Simulation summary

At the r²SCAN level, Ni at the Pd position (NiPd) (site 3 of 3) in Sr2Pd4Sn3As (space group #115) (sublattice concentration 1/16) shows a N(E) within ~0.4 eV of EF of 0.461 states/eV per atom. According to r2SCAN+SOC, Hf4Zr3C7 (space group #160) has a N(E) within ~0.4 eV of EF of 0.130 states/eV per atom. According to BEEF-vdW, La2CoSi2 (space group #12) has a N(E) within ~0.4 eV of EF of 0.850 states/eV per atom. According to optPBE-vdW, Y at the Ca position (YCa) (site 2 of 3) in SrCa6Mg2 (space group #123) (sublattice concentration 1/24) has a N(E) within ~0.4 eV of EF of 1.196 states/eV per atom. At the r²SCAN level, a neutral N interstitial defect (N_i) in Hf3GaC2 (space group #194) (36 atoms/cell) shows a N(E) within ~0.4 eV of EF of 0.236 states/eV per atom. According to r²SCAN, S at the C position (SC) (next to 6 Zr) in Al4Zr2C5 (space group #12) (sublattice concentration 1/15) has a N(E) within ~0.4 eV of EF of 0.135 states/eV per atom. According to PBEsol, HfTi2N3 (space group #2) has a N(E) within ~0.4 eV of EF of 0.405 states/eV per atom. According to HISS, a neutral Zn vacancy (site 1 of 2) in CaPt2Zn (space group C2/m) (36-atom cell) has a N(E) within ~0.4 eV of EF of 0.294 states/eV per atom. At the PBEsol level, ordered SrNi2Si0.5Ge0.5 (space group #11) shows a N(E) within ~0.4 eV of EF of 0.498 states/eV per atom. According to HSE06, LaPtBN (space group #129) has a N(E) within ~0.4 eV of EF of 0.231 states/eV per atom. According to r2SCAN+rVV10, a neutral Fe vacancy (14-fold site) in Fe6Al2B (space group P-62m) (27-atom cell) has a N(E) within ~0.4 eV of EF of 0.478 states/eV per atom, a spin polarization around the Fermi energy of -48.23 %, a total spin moment per cell of 41.35 μB and a maximum site-projected spin moment of 2.713 μB. According to r²SCAN, a neutral Ag vacancy in Sc4Pt2PdAg (space group R-3m) (32-atom cell) has a N(E) within ~0.4 eV of EF of 0.650 states/eV per atom. According to SG4, a neutral vacancy on the In sublattice (VIn) in Sc4Ir2In (space group #166) (49 atoms/cell) has a N(E) within ~0.4 eV of EF of 0.680 states/eV per atom. According to HSE06, B at the C position (B_C) in V4ZnGeC2 (space group #187) (sublattice concentration 1/8) has a N(E) within ~0.4 eV of EF of 0.432 states/eV per atom. According to r²SCAN, Mo6CuPt (space group #200) (remark: doubtful) has a N(E) within ~0.4 eV of EF of 0.894 states/eV per atom. At the rVV10 level, neutral vanadium on the Hf site in Hf2TiV2Se10 (space group #164) (45 atoms/cell) shows a N(E) within ~0.4 eV of EF of 0.546 states/eV per atom, a spin polarization around the Fermi energy of 61.51 %, a total spin moment per cell of 7.899 μB and a maximum site-projected spin moment of 1.382 μB.